{"formula": "EtCp* + O* → cyclo[C(CH₂CH₃)CCHCHCH]* + OH* on Ru(101̄5)", "xc": "r2SCAN+rVV10//rev-vdW-DF2", "remark": "not checked against measurements", "energy change of the surface reaction, each species adsorbed on its own [eV]": 0.02}
{"formula": "the reaction SiBr* → Br* + Si* on Mo(321)", "xc": "r2SCAN+rVV10//rev-vdW-DF2", "remark": "not checked against measurements", "energy change of the surface reaction, each species adsorbed on its own [eV]": -2.37}
{"formula": "OH-terminated amorphous SiO₂ (4.1 OH nm⁻²)", "case": "reaction O-H* + Hf(OiPr)4 → O-Hf(OiPr)3* + iPrOH (Hf(OiPr)4 = tetraisopropoxohafnium) at a full inhibitor layer of acetic acid (bound by AcOH + OH* → C2H3O2* + H2O; 3.4 per nm²), less one molecule per cell,, 1.45 nm² cell", "xc": "r2SCAN+rVV10", "remark": "not checked against measurements; one patch of a glass that a learned potential made; the slab has a lower form", "final-state energy with products adsorbed, relative to reactants at infinite separation [eV]": -1.80}